| Formula | Case | Functional | Remark | Free energy of reaction (each gas at 1 bar, with the by-product removed to the gas, 25 °C) [eV] | Free energy of reaction (each gas at 1 bar, with the by-product removed to the gas, 400 °C) [eV] | Free energy of reaction (each gas at 1 bar, with the by-product removed to the gas, 900 °C) [eV] |
|---|---|---|---|---|---|---|
| amorphous organosilicate dielectric (SiCOH) averaging 0.67 methyl groups per silicon atom (simulated as Si₂₇C₁₈O₄₅H₅₄) | reaction Si-CH3 + H2S → Si-SH + CH4 of one molecule with one Si-CH3 bond, representative scissile bond of 1.85 Å, attacked Si center bearing 3 O and 1 C, departing C bearing 3 H and 1 Si, angled 108°, 112° and 113° from that bond | r²SCAN+rVV10 | this method missed its lab check on reaction energies; the glass is a bond-switching model | -0.53 | -0.44 | -0.30 |